## 2H-MoS2 (P63/mmc), Cl on S's site next to Re on Mo's site, 2H polytype, at the measured lattice, charge 0, atom: Re with 5 S at 2.31 to 2.38 Å, part of the defect
r2SCAN ΔSCF results
remark: such values missed their lab check, which had only other elements; the frozen core may make Re's shifts too large
Re 4f core-level binding energy shift relative to substitutional Re on the Mo site in charge state +1: -1.51 eV
initial-state contribution to the Re 4f core-level shift relative to substitutional Re on the Mo site in charge state +1: -1.50 eV
core-hole screening contribution to the Re 4f binding-energy shift with respect to substitutional Re_Mo with charge +1: -0.01 eV